1. α-cristobalite SiO2(101) slab with single (Q3) silanols at a coverage of 4.9 nm⁻², O atom (in Cl3H2HfO3Si; bonded to H and Hf; accepting an H bond from O; one of 2 alike) of the adsorbed product of the step Hf-O-H* + SiCl4 → Hf-O-SiCl3* + HCl (earlier: HfCl4 binds at O-H and loses Cl as HCl, then H2O replaces the grafted group's Cl with OH, releasing HCl (three times)), surface coverage 0.61 nm⁻²: r2SCAN on r2SCAN+rVV10 geometries (remark: the product may have lower forms) Bader charge of O (ground state) -1.30 e, Bader charge of O (with the core hole, counting its charge) -0.77 e, adsorbate's gain of Bader electrons with the core hole (which overstates the charge transfer) 0.16